{"compound": "umangite (Cu3Se2)", "method": "r²SCAN", "⟨q_Bader⟩(Cu) [e]": 0.41, "⟨q_Bader⟩(Se) [e]": -0.62}